formula; space group; functional; result
GeInNi2O6; P1, #1; r2SCAN+U; "hole mass (at 17° from the normal to the ab plane) 3.8 m_e; hole mass (at 20° from [011]) 5.0 m_e; hole mass (at 2° from a) 12 m_e"
CuZnGaSe3; Cm; r2SCAN; bulk modulus 67 GPa